Calculated properties

| compound | symmetry | case | functional | result | expt. |
|---|---|---|---|---|---|
| Cu2AuVSe4 | P-3m1, No. 164 | - | r²SCAN | enthalpy of formation -0.40 eV per atom | - |
| TmZr3 | P6_3/mmc, No. 194 | - | r²SCAN | V/N 24.8 Å3/atom | - |
| Nb2CuZn3Ga2 | Fmmm, No. 69 | spin-orbit: if heavy | r²SCAN | minimum over directions of the phonon-limited resistivity ρ at 300 K (r2SCAN, with SOC correction if any) 9.32 μΩ cm; r2SCAN electrical resistivity anisotropy ratio (max/min, including any SOC correction) 1.36; Ziman resistivity ρe-ph at T = 77 K (r²SCAN plus SOC correction, if any) 1.38 μΩ cm; relative increase in electron-phonon resistivity with temperature at 300 K in r²SCAN (spin-orbit correction included, if any) 0.371 % per K; Drude relaxation time at 300 K (r2SCAN, with any spin-orbit correction) 22.7 fs; Drude plasma frequency from r2SCAN, SOC-corrected where applicable 4.55 eV | - |
| NbSe5 | Cmcm, No. 63 | - | r2SCAN, from the optical spectrum | ωp,intra 3.44 eV | - |
| KTlRe2O8 | P-1, No. 2 | - | r²SCAN | shear modulus G 10 GPa; tensile modulus 28 GPa | - |
| PtSnSe4 | P-3m1, No. 164 | - | HSE06+D3 | V/N 21.9 Å3/atom | - |
| TiNb2C3 | P-3m1 | - | r2SCAN with the coupling to phonons | linear specific heat coefficient at the r2SCAN level 7.78 mJ/(mol K²) | - |
| Ti6Ga2O | Fm-3m, No. 225 | - | r²SCAN | shear modulus G 60 GPa; tensile modulus 159 GPa | - |
| Ta3Ge | Cmcm, No. 63 | (010) slab | PBEsol | work function 4.02 eV | - |
| KSr3Ti2Ta2O12 | R-3m | - | r²SCAN | magnetic moment per atom 0.00 μB/atom | - |
| MnCuSb | F-43m, No. 216 | double counting: fixed, bands: r2scan, kelvin: 600 | r2SCAN+DMFT at 600 K with a fixed double counting | resistivity change with the assumed scattering rate scaled by 0.1 1 %; paramagnetic-state power factor at 600 K from dynamical mean-field theory 1.4 μW/(cm K²); electronic contribution to the thermal conductivity of the paramagnetic phase at 600 K (DMFT) 5.3 W/(m K) | - |
| HgF2 | Fm-3m | - | r²SCAN | density 9.28 g/cc; energy above the convex hull of competing phases -220 meV/atom; cohesive energy per atom 2.35 eV per atom | cohesive energy = 2.25 eV per atom (heats of formation) |